DFT results

According to r2SCAN, InBiTe2 (indium bismuth telluride) (C2/m) has a bulk modulus K of 29 GPa.

According to PBEsol, Li5InF8 (lithium indium fluoride) (I-4m2) has a bulk modulus K of 78 GPa.

According to PET-MAD-S 1.6 (machine-learned potential), RbCdYBr5Cl (P1) has a bulk modulus K of 12 GPa.

At the SevenNet-0 (machine-learned potential) level, YTl2BiS4 (P2/m) shows a bulk modulus K of 43 GPa.

At the HSE12 level, LaPdTe (lanthanum palladium telluride) (P-6m2) shows a bulk modulus K of 84 GPa.

At the PBEsol level, LiAlSe2 (lithium aluminum selenide) (P-4m2) shows a bulk modulus K of 42 GPa.

At the SevenNet-l3i5 (machine-learned potential) level, KSrAs (potassium strontium arsenide) (F-43m) shows a bulk modulus K of 23 GPa.

At the PBEsol level, Ba2OTe (P4/nmm) shows a bulk modulus K of 39 GPa.

According to HSE06, Ta2P3 (P-6m2) has a bulk modulus K of 160 GPa.

At the PBEsol0 level, Mg2Cd3ZnO6 (magnesium cadmium zinc oxide) (C2) shows a bulk modulus K of 99 GPa.

At the SevenNet-l3i5 (machine-learned potential) level, MgCuZn3O5 (magnesium copper zinc oxide) (Imm2) shows a bulk modulus K of 122 GPa.

According to PBEsol, LuCuNO (P4/mmm) has a bulk modulus K of 179 GPa.

At the MACE-MPA-0 (machine-learned potential) level, MnOsSi4 (manganese osmium silicide) (P4/mmm) shows a bulk modulus K of 200 GPa.

At the MACE-MPA-0 (machine-learned potential) level, Na2Sn2O5 (C2/m) shows a bulk modulus K of 55 GPa.

At the PET-OMat-S (machine-learned potential) level, intermetallic Ti6Mn3Al2Tl (Cmmm) shows a bulk modulus K of 131 GPa.

At the HSE06 level, Ca2AgAuCu2Si4 (C222) shows a bulk modulus K of 91 GPa.

At the PET-OMAD-S (machine-learned potential) level, LiScSe2 (R-3m) shows a bulk modulus K of 47 GPa.

At the HSE03 level, MgScTiCSn (Pmmm) shows a bulk modulus K of 113 GPa.

According to PET-OMat-S (machine-learned potential), Li3PO4 (I-42m) has a bulk modulus K of 73 GPa.

At the PBEsol level, Zr3GeO8 (Pmmm) shows a bulk modulus K of 209 GPa.

At the PBEsol level, RbGaTe2 (rubidium gallium telluride) (I4/mcm) shows a bulk modulus K of 19 GPa.

According to HISS+SOC, SrPbSb2O4Cl2 (Amm2) has a bulk modulus K of 55 GPa.

At the MACE-MPA-0 (machine-learned potential) level, intermetallic ScNi4Al (Cmmm) shows a bulk modulus K of 147 GPa.

At the r2SCAN level, ordered Ga0.25Al0.75Sb (Cm) shows a bulk modulus K of 55 GPa.

At the rVV10 level, Hf3SeS4Te (P1) shows a bulk modulus K of 33 GPa.

According to PET-OMAD-S (machine-learned potential), intermetallic ScHf4Ti (Amm2) has a bulk modulus K of 88 GPa.

According to PET-OMat-S (machine-learned potential), RbScGeBr5Cl (P1) has a bulk modulus K of 12 GPa.

According to PET-OMAD-S+D3(BJ) (machine-learned potential), ZnSb2Se (R3m) has a bulk modulus K of 45 GPa.

According to PBEsol, intermetallic CaLaIr (I4mm) has a bulk modulus K of 40 GPa.

According to PBEsol, intermetallic TaPtCu4 (F-43m) has a bulk modulus K of 223 GPa.

According to SevenNet-0 (machine-learned potential), CdNbIr2 (P4/mmm) has a bulk modulus K of 188 GPa.

At the HSE06 level, Y3NbO7 (yttrium niobium oxide) (Cmcm) shows a bulk modulus K of 150 GPa.